Simulation summary

| crystal | symmetry | method | remark | ΔH_mix relative to NbPtCu4 (F-43m) and NbPtNi4 (F-43m) [meV atom⁻¹] |
|---|---|---|---|---|
| NbPtCu3Ni | R3m | LDA | doubtful: it includes the strain energy of another functional's geometry | -1.125 |